DFT results

r2SCAN gives fluorine at the nitrogen position (site 2 of 3) in Nb2MoN3 (niobium molybdenum nitride) [P-6m2] (1 of 24 replaced) a unit cell dimension a of 2.954 Å, a lattice constant c of 16.74 Å, a ⟨dNN⟩ (dopant site, 6-fold coordination) of 2.307 Å and a ΔV_atom/V_atom of 0.903 %.
PBEsol predicts that the (110) surface of TaRh2Ga intermetallic [P4/mmm] (6.1 Å thick) has an E_vac − EF of 4.6 eV.
r2SCAN+D3(BJ) gives Ba6MgPbO2 (barium magnesium lead oxide) [Fm-3m] an average DOS within approximately ±0.4 eV of the Fermi level of 0.662 states/eV per atom.
vdW-DF gives HfSeHI [R3m] a calculated band gap of 2.0 eV.
WC predicts that the (010) surface of TlF (thallium fluoride) [Pmmn] (13.3 Å thick) has an E_vac − E_VBM of 5.5 eV.
r2SCAN predicts that the (100) surface of MgHg2Se3 [Imm2] (8.6 Å film) has an E_vac − E_VBM of 5.9 eV.
r2SCAN+rVV10 gives the (010) surface of NaO [Immm] (19.4 Å film) a conduction band minimum below the vacuum level of 2.1 eV.
AM05 gives the (11-20) surface of Pt2SnBi intermetallic [P-6m2] (6.4 Å thick) an average DOS within approximately ±0.2 eV of the Fermi level of 0.631 states/eV per atom.